{"compound": "ZnO (P63mc) with I on 1.39% of the O sites (5.9×10²⁰ cm⁻³)", "system": "periodic array of neutral dopants, at the undoped r2SCAN lattice, no spin-orbit coupling", "method": "DFT-r2SCAN", "remark": "not checked against measurements", "band velocity relative to the undoped band's (corrected for the array's band folding, at the Fermi surface)": 1, "spectral weight kept by the unfolded band (at the Fermi surface) [%]": 97, "share of the band on I (at the Fermi surface) [%]": 0.9, "share of the band on the replaced atom before doping (at the Fermi surface) [%]": 0.8}